First-principles data

Ti3MoIr2 (space group Cmmm) was studied in DFT (r2SCAN), where its first-shell Ti bond distance (max.) equals 2.705 angstrom. Within hybrid DFT (HSE06), ramsdellite titania (space group Pnma) is found to have a first-shell Ti bond distance (max.) of 2.065 angstrom. TiMoReS6 (space group Cm) (at a pressure of 4.5 GPa) was studied in r2SCAN+D3(BJ), where its first-shell Ti bond distance (max.) equals 2.420 angstrom and its volumetric change equals -7.196 %. Within DFT (r2SCAN), B27 titanium monosilicide (+1% equibiaxial strain in (001)) is found to have a first-shell Ti bond distance (max.) of 2.760 angstrom and a strain perpendicular to the (001) plane of -0.495 %. TiCr5 (space group C2/m) (-0.8% equibiaxial strain in (010)) was studied in DFT (r2SCAN), where its first-shell Ti bond distance (max.) equals 2.850 angstrom and its strain perpendicular to the (010) plane equals 0.825 %. Within DFT (r2SCAN), rhombohedral BTO (remark: doubtful: two programs disagree under PBEsol) is found to have a first-shell Ti bond distance (max.) of 2.140 angstrom. Ti2Cr (space group Cmcm) (at a pressure of 8 GPa) was studied in DFT (r2SCAN), where its first-shell Ti bond distance (max.) equals 3.024 angstrom and its volumetric change equals -5.143 %. PbTi2O5 (space group Pmmn) (at 3 GPa) was studied in DFT (r2SCAN), where its first-shell Ti bond distance (max.) equals 2.015 angstrom and its volumetric change equals -11.78 %. Ti4ZnCoN2 (space group Amm2) (-1.2% equibiaxial strain in (010)) was studied in DFT (PBEsol), where its first-shell Ti bond distance (max.) equals 2.082 angstrom and its strain perpendicular to the (010) plane equals 0.685 %. Within DFT (r2SCAN), TiRh5 (space group Cmmm) (at a pressure of 5 GPa) is found to have a first-shell Ti bond distance (max.) of 2.691 angstrom and a volumetric change of -1.832 %. ordered Be2Zr0.5Ti0.5 (space group Immm) (+1% equibiaxial strain in (001)) was studied in DFT (r2SCAN), where its first-shell Ti bond distance (max.) equals 3.097 angstrom and its strain perpendicular to the (001) plane equals -0.470 %. Within DFT (r2SCAN), Ti5Ga (space group Cmmm) (uniaxial strain ε = +2% along [001]) is found to have a first-shell Ti bond distance (max.) of 2.905 angstrom. TiPtSSe3 (space group Pm) (+0.75% equibiaxial strain in (100)) was studied in r2SCAN+D3(BJ), where its first-shell Ti bond distance (max.) equals 2.674 angstrom and its strain perpendicular to the (100) plane equals -0.757 %. Within DFT (r2SCAN), TiSi3C4 (space group Pmm2) (+0.5% equibiaxial strain in (001)) is found to have a first-shell Ti bond distance (max.) of 2.039 angstrom and a strain perpendicular to the (001) plane of -0.435 %. Within DFT (r2SCAN), Ti2TaMoNb2C6 (space group C2) (-1.5% equibiaxial strain in (001)) is found to have a first-shell Ti bond distance (max.) of 2.196 angstrom and a strain perpendicular to the (001) plane of 0.937 %. Within DFT (r2SCAN), Ti2VMoN2 (space group Imm2) (-1% uniaxial strain along [001]) is found to have a first-shell Ti bond distance (max.) of 2.128 angstrom and an average Poisson strain of 0.247 %. Ti2VSi3 (space group Amm2) (-1.6% equibiaxial strain in (100)) was studied in DFT (r2SCAN), where its first-shell Ti bond distance (max.) equals 2.863 angstrom and its strain perpendicular to the (100) plane equals 1.595 %.